First-principles data

Q: What does hybrid DFT (HSE06) give for Al on Zr's site next to W on Hf's site in HfZrO4 (Pc) (polar orthorhombic phase, Hf and Zr in alternate (001) planes, charge -2, spin 3/2, about C1 symmetry, nucleus: O with 1 Hf at 2.10 Å, 1 W at 2.10 Å and 1 Zr at 2.11 Å, 2.1 Å from the atom with the most spin) (remark: the sign means little, as η is near 1)?
A: The quadrupole coupling eQVzz/h of ¹⁷O is -2.21 MHz and the field-gradient asymmetry η is 0.90.

Q: What does ωB97M-V/C-PCM//B3LYP-D4 give for Mo–O bond cleavage in MoO2(OH)-OMoO2OH (a cluster model of MoO3) by HF2⁻ in aqueous solution (2 additional explicit waters, etchant concentration 1 mol/L, via initial coordination of the entering group to the metal) (remark: this method missed its lab check; the metal has fewer neighbors than in many solids, so may react far more easily than its film; the metal may hold too few waters; ωB97M-V's barriers on metals are below measured ones; forms with a further bridge, which can be much lower, were left out)?
A: The Gibbs energy barrier at 25 °C (largest rise from the reactants or any minimum reached first) is 47.8 kJ/mol and the log10 of the Eyring rate per bond in s⁻¹ (25 °C, 1 mol/L of etchant) is 4.4.